First-principles data

Q: What does r2SCAN give for a Hf$_{4}$N$_{3}$(10$\bar{1}$4) slab (space group No. 166)?
A: The work function is 3.26 eV.

Q: What does r2SCAN give for the (100) surface of Ca2Cu7Al3 (space group P2/m)?
A: The work function is 3.85 eV.